compound & symmetry & functional & remark & formation energy [eV per atom] \\
\hline
W2V2CN3 & Cmmm & r²SCAN & - & -0.41 \\
Hf$_{3}$O$_{8}$V & P-4m2 & optB88-vdW & doubtful: it includes the strain energy of another functional's geometry & -3.46 \\
Hf3S3Se2Te & Cm & PET-OMat-S (machine-learned potential) & doubtful: it includes the strain energy of another functional's geometry & -1.18 \\
NbRh$_{5}$V$_{4}$ & P4/mmm & BEEF-vdW & - & -0.36 \\
Sc2Se2Te & R3m & r²SCAN & doubtful: it includes the strain energy of another functional's geometry & -1.73 \\
Sc5Ga3N8 & C222 & mBEEF & doubtful: it includes the strain energy of another functional's geometry & -1.29 \\
CoAl4Ni2Cu & P4mm & PET-OMat-S (machine-learned potential) & - & -0.54 \\
Fe$_{3}$Ga$_{2}$Re$_{3}$ & Pmmm & GGA-PBEsol & - & 0.13 \\